Computed values

At the MVS level, tricobalt carbide (R-3c) shows a magnetization M of 1.0 Bohr magnetons per atom.
According to EV93, trirutile Ta₂VO₆ (+3% (001) biaxial strain, out-of-plane dimension fixed) (remark: not the ground state) has a magnetization M of 0.3 Bohr magnetons per atom.